Computed values

r2SCAN gives interstitial Be in Ti2CN in I41/amd (an ordered alloy) a net Bader charge of beryllium of 1.61 e, an atomic magnetic moment of beryllium of 0 μB, a relaxation volume ΔV_rel of 8.8 Å^3, a shortest Be-N interatomic distance of 1.70 Å, a shortest Be-C interatomic distance of 1.83 Å and a shortest Be-Ti interatomic distance of 2.10 Å.